First-principles data

r2SCAN+rVV10, against HSE06's band edges run on Ag₂In₂Se₃S (space group No. 5), palladium at the indium position (PdIn) finished: donor energy level below the bottom of the conduction band = 0.93 eV, defect acceptor level above the valence band edge = 0.84 eV, min(E_T − E_V, E_C − E_T) for the deepest defect level = 0.33 eV